Simulation summary

HSE06 hybrid DFT run on NdCuW2O8 (P-1), (001) surface, ending in half a plane of Cu over O, from the bulk band edges (remark: 4f levels left out) finished: electron affinity (EA) = 4.48 eV
HSE06 hybrid DFT run on BN (F-43m), (110) surface, ending in BN over BN, from the bulk band edges finished: electron affinity (EA) = 2.03 eV [observed: BN (cubic, F-43m): electron affinity -0.3 eV]
HSE06 hybrid DFT run on AuO₄P (001) (C2/c), top layer half a layer of Au, then O, from the bulk band edges finished: electron affinity (EA) = 4.11 eV
r2SCAN+U run on 9R-CsF₃Ni (101̄0), top layer CsF₀.₅ (out of Cs₃Ni₃F), then half a layer of F, 0.5 F (out of 2 F), half a layer of F, Cs₂Ni₁.₅F (out of Cs₃Ni₃F), F, half a layer of F, 1.5 F (out of 2 F), 2 F, half a layer of F, Cs₂.₅Ni₃F (out of Cs₃Ni₃F) and F, from the bulk band edges finished: electron affinity (EA) = 1.00 eV
HSE06 hybrid DFT run on La₂N₂Se (311̄) (C2/c), top layer N, then La, from the bulk band edges finished: electron affinity (EA) = 1.87 eV
HSE06 hybrid DFT run on NiMn(SeO4)2 (P-3m1), (10-11) surface, ending in half a plane of Ni over 2 O, from the bulk band edges finished: electron affinity (EA) = 5.23 eV
r2SCAN+U run on Cr₇O₂₄P₆ (010) (P1̄), top layer O (out of CrO₃), then CrO₂ (out of CrO₃) and P, from the bulk band edges finished: electron affinity (EA) = 4.06 eV
HSE06 hybrid DFT run on CdCsDyTe₃ (021) (Cmcm), top layer half a layer of Dy, then Te, from the bulk band edges (remark: 4f levels left out) finished: electron affinity (EA) = 2.05 eV
r2SCAN meta-GGA run on C₆Cs₂N₉Na (213̄0) (P6₃/m), top layer 0.5 N (out of NaN), then C, 2 N (out of CN₂), C, half a layer of N, Cs, C (out of CN₂), N, NaN₀.₅ (out of NaN) and N, from the bulk band edges finished: electron affinity (EA) = 1.67 eV
r2SCAN meta-GGA run on Ba₄O₉Ta₂ (101̄0) (P6₃/m), top layer 2 Ba (out of Ba₂Ta₂), then 2 O, O, O, 2 Ta (out of Ba₂Ta₂) and 2 O, from the bulk band edges finished: electron affinity (EA) = -0.48 eV
r2SCAN meta-GGA run on BiO₆Ru₂ (0001) (P3̄1m), top layer half a layer of Bi, then 3 O, from the bulk band edges finished: electron affinity (EA) = 4.08 eV
HSE06 hybrid DFT run on AgGaSTe (110) (I2₁2₁2₁), top layer S, then AgGa, from the bulk band edges finished: electron affinity (EA) = 4.39 eV